Computed values

DFT (r2SCAN) gives In3 S4 in Fd-3m, no. 227 (under uniaxial strain of +1% in the [001] direction) a mean density of states in a window of roughly ±0.4 eV centred on EF of 0.330 states/eV per atom, a ΔE vs. the undeformed cell of 0.225 meV per atom and a σ (uniaxial, tension positive) of 0.302 GPa.
DFT (r2SCAN) predicts that CoRh2Pd2 in I4/mmm (on the lattice of CoPt2Pd2) has a net spin moment of 0.98 μB/atom.
DFT (r2SCAN) gives Fe4 Mn4 Ni1 in I4/mmm, no. 139 (remark: doubtful: it includes the strain energy of another functional's geometry) a formation enthalpy of 0.27 eV/atom.
DFT-PBEsol predicts that Ag1 As1 N1 P1 in P1, no. 1 (remark: doubtful: the cells may differ in a second way, such as a distortion that only some of them made, so their differences needn't come from the stated change) has a mean density of states in a window of roughly ±0.4 eV centred on EF of 0.169 states/eV per atom and an energy relative to the I212121 ordering of 34.67 meV per atom.
DFT-PBEsol gives MnPt4Ni3 in I4/mmm a density of 16.12 g cm⁻³, a mean nearest-neighbour (NN) spacing of 2.606 Å, an a of 3.801 Å, a lattice constant c of 14.43 Å and a ⟨d⟩ from the Mn site to its 12 NNs of 2.646 Å.
MS0 predicts that Cd2 In1 Na1 Se4 in I-42m, no. 121 (at the lattice parameters of AgCd2InSe4) has a theoretical band gap of 1.58 eV.
DFT (r2SCAN) gives In1 O1 Ti3 in Cmcm, no. 63 (3 GPa) a mean density of states in a window of roughly ±0.2 eV centred on EF of 0.550 states/eV per atom.
SCAN gives cubic Mg2Ge (under uniaxial strain of +2% in the [001] direction) a median optical transition energy of 3.098 eV, a ΔE vs. the undeformed cell of 3.001 meV per atom and a σ (uniaxial, tension positive) of 2.272 GPa.
SevenNet-0 (machine-learned potential) gives PbVS3 in Cmc21 (remark: without LO-TO splitting) a highest Γ-point phonon frequency of 426 cm-1.
hybrid DFT (HSE06) predicts that Cl6 Cs2 Hg1 Pb1 in P4/mmm, no. 123 (67% unlike-species pairs, P4/mmm ordering) has a mean atomic volume of 33.6 Å^3/atom.
DFT (LDA) predicts that F6 K1 Sb1 in Fm-3m, no. 225 (+1.5% axial strain along [001] at fixed cross-section) has a theoretical smallest direct gap of 5.760 eV.
DFT (r2SCAN) predicts that Mg1 Pb5 Se3 Te3 in P3m1, no. 156 has a theoretical band gap of 0.78 eV.
SCAN+rVV10 predicts that ordered Ta0.5Nb0.5Co in P2_1/m, no. 11 has a theoretical band gap of 0.00 eV.
B3PW91 gives Cd2 Cu1 Sc1 Te4 in C2, no. 5 a theoretical band gap of 2.61 eV.
hybrid DFT (HSE06) predicts that PtTi in R-3m (remark: doubtful: it includes the strain energy of another functional's geometry) has an energy per atom referenced to the P213 structure of 271.3 meV per atom.
DFT (r2SCAN) predicts that Al1 K1 O4 Si1 in I-4, no. 82 ((001) biaxial strain, ε = -1%) has an electron effective mass m* of 0.51 m0.